Calculated properties

r2SCAN+rVV10 run on triclinic Mo6AcLiSe6S2 (P-1), neutral Se vacancy finished: change of the net moment by a vacancy = 0.00 μB